Si_3≡Si• plus CH3 near the Si(001) interface with HfO2 (0.6 Å into the Si from interface 1, the upper (001) face of Si against HfO2) was studied in HSE06 (remark: one site in one model; shallow levels aren't counted; a lower structure may be missing; its depth differs with its charge), where its stable charge state throughout the Si band gap equals 0.00 e.